DFT results

- Pd5Pt2Ag2 in P-1: DFT-r2SCAN mean Bader basin volume (Pd) 15.2 Å³, mean Bader basin volume (Pt) 17.0 Å³, mean Bader basin volume (Ag) 14.7 Å³
- Sr2PdTiO6 in P21/c: DFT-r2SCAN mean Bader basin volume (Sr) 15.3 Å³, mean Bader basin volume (Pd) 10.4 Å³, mean Bader basin volume (Ti) 6.7 Å³, mean Bader basin volume (O) 12.0 Å³
- NiInTeO6 in P42nm: r2SCAN+U mean Bader basin volume (Ni) 7.9 Å³, mean Bader basin volume (In) 11.1 Å³, mean Bader basin volume (Te) 8.7 Å³, mean Bader basin volume (O) 12.4 Å³
- Gd(SH)2Cl in P21/m: r2SCAN+rVV10 mean Bader basin volume (Gd) 16.1 Å³, mean Bader basin volume (H) 7.3 Å³, mean Bader basin volume (S) 23.6 Å³, mean Bader basin volume (Cl) 26.5 Å³
- La2In2Sn in Cmcm: DFT-r2SCAN mean Bader basin volume (La) 27.0 Å³, mean Bader basin volume (In) 31.0 Å³, mean Bader basin volume (Sn) 38.7 Å³
- ErAgPb in P-62m: DFT-r2SCAN mean Bader basin volume (Er) 18.3 Å³, mean Bader basin volume (Ag) 22.7 Å³, mean Bader basin volume (Pb) 31.0 Å³
- NaLaMgH6 in P3: DFT-r2SCAN mean Bader basin volume (Na) 8.9 Å³, mean Bader basin volume (La) 20.5 Å³, mean Bader basin volume (Mg) 5.8 Å³, mean Bader basin volume (H) 10.7 Å³
- LaYFe2Si2 in P4mm: DFT-r2SCAN mean Bader basin volume (La) 24.5 Å³, mean Bader basin volume (Y) 18.0 Å³, mean Bader basin volume (Fe) 13.7 Å³, mean Bader basin volume (Si) 23.7 Å³